hybrid DFT (HSE06) gives the (0001) surface of MoGe2 (space group P6222) (6.7 Å film) (remark: doubtful: it includes the strain energy of another functional's geometry) a surface energy of 1.74 J/m2.

DFT-PBEsol predicts that Ag₄Cu₃(001) (space group C2/m) (15.1 Å thick) has a surface energy of 1.17 J/m2.